Simulation summary

formula & symmetry & theory & calculated E$_{g}$ (direct) [eV] \\
\hline
Cs3SbTe4 & P1 & DFT-HSE06 & 1.89 \\
rhombohedral Si$_{5}$O$_{9}$Br$_{2}$ & #160 & DFT-HSE06 & 6.52 \\
hexagonal NaTaO$_{2}$ & #194 & DFT-HSE06 & 2.46 \\
hexagonal ordered K$_{0.2}$Li$_{0.8}$NbO$_{2}$ & #187 & DFT-r2SCAN & 1.81 \\